Computed values

Within HISS, a Si_3≡C• defect near the interface of SiO<sub>2</sub> on the polar faces of 4H-SiC (0.8 Å into the 4H-SiC from interface 2, the C face, (000-1), of 4H-SiC against SiO2, total charge 0, reaction: C-H + H2O → C-OH + H2) (remark: one path at one site in one model; an end point may not be fully relaxed; more than one step, with one saddle converged; not checked against measurements) is found to have an activation energy of the forward reaction of 4.67 eV. Within HSE06, a regular O atom near the interface of amorphous SiO2 on β-Ga2O3(-201) (3.1 Å into the amorphous SiO2 from interface 2, total charge +1, reaction: O-H → H on another O, sought towards the channel's middle) (remark: one path at one site in one model; not checked against measurements) is found to have an activation energy of the forward reaction of 0.34 eV, an E<sub>TS</sub> − E<sub>FS</sub> of 1.05 eV and an energy of reaction (final minus initial state) of -0.71 eV. Within HSE06, a Si dangling bond (backed by three Si, a centre of the Pb family) near the interface of Si(001)/SiO<sub>2</sub> interface, model 2 (1.1 Å into the Si from interface 1, total charge 0, reaction: Si• + H2 → Si-H + H) (remark: one path at one site in one model; the released atom ends up bonded, not free; this method missed its lab check) is found to have an activation energy of the forward reaction of 0.91 eV. Within r²SCAN, regular Al-O bond near the a-ZrO<sub>2</sub>/a-Al<sub>2</sub>O<sub>3</sub> interface (1.0 Å into the amorphous Al2O3 from interface 1, total charge 0, reaction: Al-O + H2 → Al-H + H-O) (remark: one path at one site in one model; not checked against measurements) is found to have an activation energy of the forward reaction of 0.32 eV, an E<sub>TS</sub> − E<sub>FS</sub> of 0.27 eV and an energy of reaction (final minus initial state) of 0.05 eV.